Simulation summary

| crystal | symmetry | theory | lowest optical phonon at the zone centre (negative if imaginary) [cm⁻¹] |
|---|---|---|---|
| ZnTi₂N | P6₃/mmc, No. 194 | AM05 | 89.16 |
| Pd₂Se₂IBr₃ | Pm, No. 6 | r2SCAN+rVV10 | -68.53 |